Calculated properties

Crystal & System & Functional & Remark & (+3/+1) charge transition level above the VBM of InP [eV] & (+1/0) charge transition level above the VBM of InP [eV] \\
\hline
V_P near the Al2O3/InP(001) interface with In termination & 1.9 Å into the InP from interface 2, the lower cation-terminated (001) face of InP against Al2O3, at a site bonded to 4 In & TASK & one site in one model; the defect moves or rebonds away from this site; includes a wider rearrangement of the stack; the same calculation in HSE06 missed its lab check & 0.85 & 1.75 \\